Calculations on a vacancy on the O sublattice (V_O) in monoclinic HZO (space group Pc, #7) (on the O site with 2 Hf + 1 Zr neighbours at a mean 2.11 Å, net spin 0 μB at charge +2 and 1 μB at charge +1) with HSE06 hybrid DFT (remark: such values missed their lab check) yield a PL band width W(0 K) for electron capture by the +2 state of 0.49 eV.
With r2SCAN meta-GGA, we obtain for an Au substitutional on Ga (Au_Ga) in zinc-blende gallium phosphide (net spin 3 μB at charge +1 and 2 μB at charge 0) (remark: the spin is unsure; a lower electronic state was found; one charge would lose its carrier to a band; such values missed their lab check) a PL band width W(0 K) for electron capture by the +1 state of 0.12 eV.
Calculations on a Se–Se defect pair (Se_Si–Se_Si) in diamond cubic silicon (net spin 1 μB at charge +1 and 0 μB at charge 0) with r2SCAN meta-GGA (remark: depends on the cell's size; such values missed their lab check) yield a PL band width W(0 K) for electron capture by the +1 state of 0.04 eV and a free-to-bound emission linewidth at 0 K (hole capture in charge state 0) of 0.04 eV.
With HSE06 hybrid DFT, we obtain for an Au substitutional on Hf (Au_Hf) in monoclinic hafnium oxide (space group P21/c, #14) (net spin 0 μB at charge +1 and 1 μB at charge 0, in a metastable form at charge 0) (remark: one charge is never the lowest (negative U); such values missed their lab check) a PL band width W(0 K) for electron capture by the +1 state of 0.62 eV.
With HISS, we obtain for a substitutional Ti impurity (Ti_Ge) in diamond-cubic germanium (space group Fd-3m, #227) (net spin 1 μB at charge -1 and 2 μB at charge -2, in a metastable form at charge -1) (remark: it has rearranged away from the named sites; a lower state was found; this level is far from its measurements; such values missed their lab check) a free-to-bound emission linewidth at 0 K (hole capture in charge state -2) of 0.07 eV.
Calculations on a W substitutional on Zr (W_Zr) in monoclinic zirconia (net spin 1 μB at charge +1 and 2 μB at charge 0) with HSE06 hybrid DFT (remark: such values missed their lab check) yield a PL band width W(0 K) for electron capture by the +1 state of 0.56 eV.
With HISS, we obtain for a B interstitial (B_i) in zinc-blende SiGe (an ordered alloy, net spin 1 μB at charge 0 and 0 μB at charge -1, in a metastable form at charge -1) (remark: one charge is never the lowest (negative U); a lower electronic state was found; such values missed their lab check) a free-to-bound emission linewidth at 0 K (hole capture in charge state -1) of 0.13 eV.
Calculations on a Pt interstitial (Pt_i) in beta-silicon nitride (space group P63/m, #176) (net spin 0 μB at charge 0 and 1 μB at charge -1) with HISS (remark: one charge is never the lowest (negative U); such values missed their lab check) yield a free-to-bound emission linewidth at 0 K (hole capture in charge state -1) of 0.62 eV.